Computed values

[PET-OMAD-S (machine-learned potential)] MgCdSi2Sb4 (I-4): heat of formation = 0.03 eV atom⁻¹
[r2SCAN+rVV10] tetragonal YBiO₂I₂ (P4mm): cell volume per atom = 24.1 Å³ per atom
[r2SCAN+rVV10] Ba2Zn4AlGaIn2 (Amm2): density of states within about 0.2 eV of the Fermi energy = 0.376 states/eV per atom
[DFT-LDA] cubic Nb₃CuN (Pm-3m): heat of formation = -0.52 eV atom⁻¹